Simulation summary

| compound | symmetry | functional | result |
|---|---|---|---|
| CsAuI6 | P-1 | r2SCAN+rVV10 | effective mass m_n* for electrons 15° away from [10−1] 0.80 m_0; electron effective mass m_e* (13° off the b-axis) 0.90 m_0; effective mass m_n* for electrons 24° away from [101] 11 m_0 |
| Ti3InCN | P-3m1 | DFT (r2SCAN) | average Bader volume per Ti atom 9.4 Å^3; average Bader volume per In atom 25.1 Å^3; average Bader volume per C atom 13.1 Å^3; average Bader volume per N atom 11.8 Å^3 |